formula; symmetry; theory; min. optical phonon freq. at Γ (imag. as negative) [cm^-1]
Sr2CoIrIn4; Amm2; r2SCAN meta-GGA; 72.07